Simulation summary

Within r²SCAN+rVV10, Y8SbAs3Te4 [R-3m, #166] is found to have a mean Bader basin volume V_Bader of Y of 16.5 Å3, a mean Bader basin volume V_Bader of Sb of 39.7 Å3, a mean Bader basin volume V_Bader of As of 34.5 Å3 and a mean Bader basin volume V_Bader of Te of 40.6 Å3.